r2SCAN+rVV10 run on bare (111) surface of cubic bixbyite In2O3, F atom (bonded to 3 In of the surface) of reacted MoF6 (split into F5MoO (with O from the slab, on In) and F (on In)), 0.56 nm⁻² coverage (remark: other products may be lower) finished: minimum F–In bond distance to the substrate = 2.23 Å, maximum bond length r_max(F–In_surf) = 2.31 Å, height z (z = 0 at the top heavy atom of the adsorbate-free surface) = 0.0 Å